At the HSE06 level, the (0001) surface of SrIrTeO6 [P312] (ending in half a plane of IrTe over 3 O, from the bulk band edges) shows an ionization energy of 6.14 eV.

According to r²SCAN, the (10-10) facet of strontium iridium phosphide SrIr2P2 [No. 154] (P-terminated, with Sr beneath, from the bulk band edges) has an ionization energy of 3.33 eV.

According to HSE06, Zn2Sr2Sb2O(0001) surface [No. 194] (SrO-terminated, with Zn beneath, from the bulk band edges) has an ionization energy of 2.17 eV.

According to r2SCAN+U, Mn3NbP4O16(01-1) surface [No. 1] (terminated by half a plane of O, with P and O beneath, from the bulk band edges) has an ionization energy of 7.60 eV.

At the HSE06 level, NaH2AsO4·H2O(100) surface [No. 11] (terminated by half a plane of Na, with 2 O beneath, from the bulk band edges) shows an ionization energy of 7.60 eV.

According to HSE06, the (101) facet of silver indium gallium sulfide Ag2InGaS4 [No. 82] (S-terminated, with In beneath, from the bulk band edges) has an ionization energy of 6.48 eV.

At the HSE06 level, the (10-14) facet of calcium magnesium telluride Ca4MgTe5 [No. 166] (terminated by Te (out of CaTe), with Ca (out of CaTe), Te (out of CaTe), Ca (out of CaTe) and MgTe beneath, from the bulk band edges) shows an ionization energy of 5.77 eV.

At the HSE06 level, the (01-12) surface of Mg5Ni3O8 [R-3m] (ending in Mg3NiO4 over Mg2Ni2O4, from the bulk band edges) shows an ionization energy of 5.60 eV.